With HSE, we obtain for ScCo (space group Cmcm) (on the lattice of YCo) a net spin moment of 0.31 μ_B/atom.